HSE06 gives La2CoGa (R3m) a lowest optical phonon at the zone centre (negative if imaginary) of 95.52 cm⁻¹.